Simulation summary

## shorted MIM capacitor with a wurtzite GaN(0001) layer and SrIrO3(001) electrodes (IrO2 termination), 8 cation planes thick, cubic perovskite SrIrO3 strained to fit the film, single domain, at the interface that the polarization points away from
r2SCAN+rVV10 results
remark: not checked against measurements; an electrode reconstructed; an interface reacted
areal density of N-N bonds: 1.3 per nm²
shortest length of N-N bonds: 1.40 Å
mean length of N-N bonds: 1.40 Å